According to DFT-LDA, a 2D form of HfSe₂ (hafnium diselenide) (parallel bilayer, Se-on-Se stacking) has an IP of 5.68 eV. At the r2SCAN meta-GGA level, a 2D form of BiSbSe₃ (bilayer, parallel stacking, Se above subsurface Se) (remark: doubtful) shows an IP of 5.60 eV. At the SCAN level, a sheet of GeC (two layers, turned 180°, C over a hollow) shows an IP of 5.14 eV. At the HSEsol level, a 2D form of SnS₂ (tin disulfide) (bilayer, one layer rotated by 180°, S directly above S) shows an IP of 7.37 eV. According to HSE06@PBE, a 2D form of WSe₂ (tungsten diselenide) (remark: doubtful: the step to a band edge, which was taken from another method's bands, may not hold here) has an IP of 5.30 eV. At the PBE+D3(BJ) level, a sheet of In2SeS (remark: doubtful) shows an IP of 6.09 eV. At the r²SCAN+rVV10 level, a sheet of MoTe2 shows an IP of 5.08 eV. At the revPBE+D3(BJ) level, a 2D form of Bi₂S₃ (bismuth sulfide) (parallel bilayer, S-on-S stacking) shows an IP of 6.16 eV. According to HSE06@PBE, a 2D form of Ga₂TeSe (remark: doubtful) has an IP of 5.81 eV. At the r²SCAN+rVV10 level, a 2D form of PbBr₂ (lead bromide) (bilayer, parallel stacking, Br above subsurface Br) shows an IP of 7.21 eV. According to optB88-vdW, a 2D form of GaS (gallium(II) sulfide) has an IP of 6.27 eV. At the DFT-LDA level, a 2D form of InTe (indium monotelluride) shows an IP of 5.65 eV. According to HSEsol, a 2D form of SnBiSbTe₄ (remark: doubtful) has an IP of 5.30 eV. According to DFT-LDA, a 2D form of BiSbSe₂Te has an IP of 5.82 eV. According to vdW-DF-cx, a 2D form of InGaTe₂ (untwisted bilayer, Te facing a hollow of the other layer) (remark: doubtful) has an IP of 4.78 eV. According to r²SCAN+D3(BJ), a 2D form of SnZnTe₂ (2L, parallel, top-layer Te over bottom-layer Zn) (remark: doubtful) has an IP of 5.89 eV. According to HSE06@PBE, a 2D form of WSSe (remark: doubtful) has an IP of 5.27 eV. According to DFT-LDA, a 2D form of Bi₂Se₂Te has an IP of 6.12 eV. According to HSE06 hybrid DFT, a sheet of BiSbSeTe2 (remark: doubtful) has an IP of 5.35 eV. At the RPBE level, a 2D form of WSeTe (180°-twisted bilayer with Se in the hollow position) (remark: doubtful) shows an IP of 3.90 eV. According to DFT-LDA, a 2D form of Bi₂Te₃ (bismuth telluride) (bilayer, 180° twist, Te on top of Bi) (remark: doubtful) has an IP of 5.24 eV. At the vdW-DF-C09 level, a 2D form of PtO₂ (platinum dioxide) (bilayer, parallel stacking, O above subsurface O) shows an IP of 7.09 eV. At the PBE+D3(BJ) level, a 2D form of WS₂ (tungsten disulfide) shows an IP of 5.69 eV. According to rev-vdW-DF2, a 2D form of Si₃H has an IP of 4.82 eV.